First-principles data

Q: What does DFT (r2SCAN) give for Ca4MoO32V8Zr3 (I-42m) (no spin)?
A: The cell volume per atom is 12.4 Å3/atom.

Task: estimate the DFT (r2SCAN) result for Os35RuSi36Tb18 (C2).
Answer: mass density 11.75 g cm⁻³, decomposition energy ΔEd (compound minus competing phases) 0 meV per atom and N(EF) 0.49 per eV per atom

Q: What does DFT (r2SCAN) give for N3Nb2 (Pnma)?
A: The calculated Eg is 0.00 eV.

Q: What does DD-RSH-CAM give for lithium borocarbide (P6_3/mmc)?
A: The calculated electronic band gap from the dielectric-dependent range-separated hybrid DD-RSH-CAM is 1.64 eV.

Q: What does r2SCAN+rVV10 give for Mg2NiZn3 (R-3m)?
A: The degree of elongation of the equilibrium particle shape is 1.12, the flatness of the Wulff construction is 1, the area-averaged γ of the equilibrium crystal shape (ECS) is 1.524 J/m², the E_form (5 nm NP) is -0.066 eV atom⁻¹ and the Wadell sphericity of the Wulff polyhedron is 0.97.

Task: estimate the DFT (r2SCAN) result for Fe2O7Sr2 (Fd-3m) (remark: the magnetic order is undecided).
Answer: total magnetic moment per atom 0.55 μB/atom

Q: What does hybrid DFT (HSE06) give for AgGaO2 (Pna21)?
A: The calculated Eg is 1.84 eV.
Experiment gives it a band gap of 2.18 eV (β, cristobalite structure).

Q: What does DFT (r2SCAN) give for NaCl-type PPa?
A: The mass density is 9.82 g cm⁻³, the decomposition energy ΔEd (compound minus competing phases) is -263 meV per atom, the cohesion energy is 6.34 eV atom⁻¹ and the N(EF) is 0.81 per eV per atom.